{"formula": "AsRb3S4", "sg": "I-43m", "case": "(1 1 0) surface plane", "xc": "DFT (r2SCAN)", "specific surface energy [J m⁻²]": 0.22}
{"formula": "AlFe4Ge", "sg": "P3m1", "case": "(0001) surface plane, alternative termination", "xc": "DFT (r2SCAN)", "specific surface energy [J m⁻²]": 1.56}
{"formula": "LiZnPO4·H2O", "sg": "Pna2_1", "case": "(1 2 0) surface plane", "xc": "r2SCAN+rVV10", "specific surface energy [J m⁻²]": 0.68}
{"formula": "Ge3PrRh", "sg": "I4mm", "case": "(1 1 0) surface plane", "xc": "DFT (r2SCAN)", "specific surface energy [J m⁻²]": 1.13}
{"formula": "AlMn2", "sg": "I4/mmm", "case": "(0 0 1) surface plane", "xc": "DFT (r2SCAN)", "specific surface energy [J m⁻²]": 1.93}
{"formula": "alpha-ZnP2", "sg": "P43212", "case": "(001) surface", "xc": "DFT (r2SCAN)", "specific surface energy [J m⁻²]": 0.62}
{"formula": "stannite BeCu2Se4Sn", "case": "(1 1 1) surface plane", "xc": "DFT (r2SCAN)", "specific surface energy [J m⁻²]": 0.44}
{"formula": "RaAlSi5O2N7", "sg": "P1", "case": "(001) surface", "xc": "DFT (r2SCAN)", "remark": "may be polar", "specific surface energy [J m⁻²]": 2.47}